Calculated properties

melt-quenched amorphous InGaZnO₄ (quench rate 270 K/ps), In atom (with a share of the trapped electrons; neighbours O at 2.07, 2.30 and 2.56 Å; H at 2.07 Å; nearest metal In at 2.84 Å; 1.93 Å from the defect) at an O vacancy holding one H (charge -1; as H on metal; the missing O was bonded to 2 In and 1 Zn; nearest metals In at 1.9 Å, In at 2.0 Å, In at 2.6 Å, Ga at 3.2 Å and Ga at 3.3 Å) by r²SCAN (remark: a learned potential made the glass; metals trap two of the electrons, and in HSE06 such forms are almost never as stable as charge +1; includes a lasting rearrangement of the glass) -> sphere-projected s population difference for the same atom (defective minus defect-free) 0.22